Calculations on LaScAl2O6 (space group P4/mmm) with MACE-MPA-0+D3(BJ) (machine-learned potential) (remark: without LO-TO splitting) yield a maximum zone-center phonon frequency (no LO-TO splitting) of 880 1/cm.

Calculations on AgCuAl2 (space group P-6m2) (-1% biaxial strain in the (0001) plane) with EAM (force field) (remark: doubtful: it relaxed to a cell whose proportions differ from the given one's by over 8%) yield an average volume per atom of 15.5 Å3/atom.

Calculations on MnRh2O4 (space group Fd-3m) with LDA yield a theoretical bandgap energy of 0.57 eV.

Calculations on MgCuO2 (space group P-6m2) (+2% biaxial strain in the (0001) plane, other dimensions held) with PBEsol yield an average DOS within approximately ±0.2 eV of the Fermi level of 0.461 states/eV per atom and a mean Fermi velocity ⟨vF⟩ of 2.755 10⁵ m/s.

With PBE+D3(BJ), we obtain for alpha-SnO (space group P4/nmm) (-1.5% biaxial strain in the (001) plane) an average DOS within approximately ±0.2 eV of the Fermi level of 0.059 states/eV per atom, a strain energy per atom of 4.537 meV per atom and a mean in-plane stress σ∥ (positive = tensile) of -2.554 GPa.

With r²SCAN, we obtain for Ca2TiVO6 (space group P4/mmm) (on the lattice of Sr2TiVO6) a net spin moment of 0.10 μ_B/atom.

With HSE06@PBE, we obtain for MgGeO2 (space group P4mm) a theoretical smallest valence-to-conduction band gap at the same k-point of 2.937 eV.

With PBE, we obtain for RbAg3O2 (space group P-3m1) an electron effective mass m* of 1.65 m₀.